Calculations on the (100) surface of RbLiZnO2 in I-4m2 (5.2 Å film) with DFT-PBEsol yield an EA of 2.6 eV.
Calculations on a (11-20)-oriented trigonal LiLuSTe surface in P3m1, trigonal (10.2 Å film) with r2SCAN+D3(BJ)+SOC yield a surface energy γ of 0.8 J m⁻².
With DFT (r2SCAN), we obtain for a (110)-oriented orthorhombic GaAlAsSb surface in Pmc21, orthorhombic (14.4 Å film) a calculated band gap Eg of 1.1 eV.
Calculations on trigonal Sc3Ru2In3 in P31m, trigonal with r2SCAN+SOC yield a density of states within about 0.4 eV of the Fermi energy of 0.663 states/eV per atom.
Calculations on Pt substituting for Ag in AgGeTaO5 in C2/c (1 in 4) with DD-RSH-CAM yield a calculated largest spacing between adjacent energy levels near the Fermi level of 3.338 eV, a calculated energy gap between occupied and unoccupied states of 3.338 eV, a net spin magnetization integrated over the cell of 1 Bohr magnetons and a highest spin magnetic moment among all atomic sites of 0.748 Bohr magnetons.
Calculations on hexagonal Ru3Pt in P63/mmc, hexagonal with HSEsol yield a density of states within about 0.4 eV of the Fermi energy of 0.790 states/eV per atom.
Calculations on Nb4AlC3 in P63/mmc with DFT-PBEsol yield a density of states within about 0.4 eV of the Fermi energy of 0.308 states/eV per atom.
With DFT-PBEsol, we obtain for a (100)-oriented tetragonal CdHg4Se2Te3 surface in I-4m2, tetragonal (9.0 Å film) a VBM depth below vacuum of 5.1 eV.
With DFT (r2SCAN), we obtain for substitutional strontium on the cerium site in hexagonal CeNi2Al3 in P6/mmm, hexagonal (1 in 6) a density of states within about 0.4 eV of the Fermi energy of 1.177 states/eV per atom.
Calculations on substitutional tellurium on the magnesium site in karrooite (MgTi2O5) in Cmcm, orthorhombic (1 in 6) with DFT (LDA) (remark: doubtful: it includes the strain energy of another functional's geometry) yield a substitution energy of 7.4 eV.
With DFT-PBEsol, we obtain for substitutional silicon on the gallium site in trigonal GaAl3Sb4 in P3m1, trigonal (1 in 4) a calculated energy gap between occupied and unoccupied states of 0.000 eV.
With DFT (r2SCAN), we obtain for substitutional zinc on the gallium site (next to 6 Ga, 1 Ni and 6 Pd) in rhombohedral Pd3NiGa4 in R3, rhombohedral (6.25% Zn) a density of states within about 0.4 eV of the Fermi energy of 0.341 states/eV per atom.